According to HSE06+D3, Bi2Te2ICl [P3m1] has a calculated smallest valence-to-conduction band gap at the same k-point of 1.512 eV.